Q: What does r2SCAN give for InIr3B (No. 221)?
A: The 2p orbital population per B atom (occupied states) is 2.6 and the DOS-weighted average of E − EF over occupied B 2p states is -6.07 eV.

Q: What does r2SCAN give for Nb3Cl7 (No. 64)?
A: The 4d orbital population per Nb atom (occupied states) is 3.8, the occupied Nb 4d band centre relative to the VBM is -3.21 eV, the 3p orbital population per Cl atom (occupied states) is 5.3 and the occupied Cl 3p band centre relative to the VBM is -4.56 eV.

Q: What does r2SCAN give for rhombohedral Cr2Se3 (No. 148)?
A: The mean Bader charge on chromium atoms is 1.25 e and the mean Bader charge on selenium atoms is -0.84 e.

Task: estimate the r2SCAN result for Ca2SrPN (No. 123).
Answer: bandgap (r2SCAN, SOC not included) 0.72 eV

Q: What does r2SCAN give for PtIrGe2 (No. 11)?
A: The reflectivity for light of wavelength 450 nm is 48 %, the reflectivity for light of wavelength 550 nm is 47 %, the reflectivity for light of wavelength 633 nm is 48 % and the reflectivity for light of wavelength 650 nm is 48 %.

Task: estimate the r2SCAN+rVV10 result for Mg3Tl2Br8 (No. 12).
Answer: electron mass in a direction 12° away from the perpendicular to the b–c plane 0.74 m₀, me* (12° from [001]) 1.6 m₀ and b-axis electron effective mass 4.3 m₀

Q: What does r2SCAN give for Pt12Pd3Ir (No. 123)?
A: The real part of the dielectric function at 633 nm is -26 and the imaginary dielectric function ε2(633 nm) is 22.

Q: What does r2SCAN give for SnLaF7 (No. 14)?
A: The 5p orbital population per Sn atom (occupied states) is 0.6, the occupied Sn 5p band centre relative to the VBM is -3.08 eV, the 2p orbital population per F atom (occupied states) is 5.6 and the occupied F 2p band centre relative to the VBM is -1.31 eV.

Task: estimate the r2SCAN+rVV10 shifted to the HSE06 gap result for Sn2Cs2SeS2 (No. 12).
Answer: static refractive index n(0) 2.83, high-frequency dielectric constant 8.00, n(589 nm) 3.11, long-wavelength Δn 0.542, double refraction for 589 nm light 0.907 and lowest photon energy with direct absorption coefficient α_dir ≥ 1 μm⁻¹ 1.14 eV

Q: What does r2SCAN with spin–orbit coupling give for Fr2AgGaCl6 (Fm-3m)?
A: The SOC-induced valence-band spin splitting is 0.00 meV, the valence-band linear Rashba/Dresselhaus spin-splitting coefficient is 0.00 eV Å, the conduction-band spin splitting is 0.00 meV and the SOC-induced spin-splitting parameter α (conduction band) is 0.00 eV Å.

Task: estimate the r2SCAN result for Fe12P5 (No. 155).
Answer: V/N 11.2 A^3/atom

Q: What does r2SCAN+rVV10 give for YAuBi2 (P4/nmm)?
A: The N(EF) including spin-orbit coupling is 0.31 per eV per atom.